Within HSE06-D3(BJ)//r2SCAN+rVV10, the reaction O-H* + MoOF4 → O-MoOF3* + HF at a full inhibitor layer of bis(dimethylamino)dimethylsilane (bound by SiMe2(NMe2)2 + H* → SiC4H12N* + C2H7N; 2.1 per nm²) on non-crystalline SiO2 with 4.1 surface OH groups per square nanometer (1.45 nm² cell) (remark: not checked against measurements; one patch of a glass that a learned potential made; the slab has a lower form) is found to have an apparent activation energy relative to the separated reactants of 0.25 eV, an energy barrier with respect to the adsorbed state of 1.23 eV, a transition-state energy difference between the inhibited and uninhibited surfaces (inhibited − uninhibited, each at its best site) of 0.76 eV, a reaction energy from the separated reactants to the adsorbed products of 0.03 eV and a reaction energy between isolated reactants and isolated products of 0.17 eV.